formula	space group	case	method	remark	result
CuBS2	I-42d	B on S's site	r2SCAN with HSE06 band edges	further charges may be stable	number of unpaired electrons in the 0 charge state 1; number of unpaired electrons in the -1 charge state 0.00; number of unpaired electrons in the -3 charge state 0.00
CuZn2InSe4	I-42m	antisite zinc on the indium sublattice (Zn_In)	r2SCAN with HSE06 band edges	further charges may be stable	number of unpaired electrons in the 0 charge state 1; number of unpaired electrons in the -1 charge state 0.00
PbIBr	Pnma	vacancy on the iodine sublattice (V_I)	r2SCAN+rVV10 with HSE06 band edges	further charges may be stable	number of unpaired electrons in the +1 charge state 0.00; number of unpaired electrons in the 0 charge state 1; number of unpaired electrons in the -1 charge state 0.00
pabstite (BaSnSi3O9)	-	substitutional aluminum on the tin site (Al_Sn)	r2SCAN with HSE06 band edges	further charges may be stable	number of unpaired electrons in the 0 charge state 1; number of unpaired electrons in the -1 charge state 0.00